HfO2/SiO2 on Si0.75Ge0.25(001) strained to Si, O atom (bonded to 1 Si at 1.60 Å and 1 Hf at 1.93 Å with an angle of 130°; 2.8 Å from the defect's centre; 2.4 Å into the amorphous SiO2 from the SiO2/HfO2 interface nearest the channel's lower face) at interstitial H (charge -1; 2.0 Å into the amorphous SiO2 from the Si0.75Ge0.25/SiO2 interface at the channel's lower face) in a stack by PBEsol ΔSCF on HSE06 geometries (remark: atoms' shifts narrowly missed their lab check; one small model of the interface; the alloy is an ordered stand-in; atoms move off their sites) => ΔE_B(O 1s) relative to the same atom in the defect-free system -0.34 eV, ΔE_B^initial(O 1s) vs. the same atom without the defect -0.45 eV, contribution of final-state screening to the oxygen 1s XPS shift compared with the same atom without the defect 0.11 eV